[r2SCAN + one-dimensional multiphonon theory with HSE06 coupling] diamond (C), Se_C, total magnetization (μB): 0 for q = 0, 1 for q = -1, metastable minimum for q = 0 (remark: one charge would lose its carrier to a band; such values missed their lab check badly, and real capture can be far faster): electron-capture cross section of the 0 charge state at 300 K, direct multiphonon process = 1.3e-18 cm²